monoclinic Y2ZrScSn4 (space group Cm, #8); PBEsol; bulk modulus: 81 GPa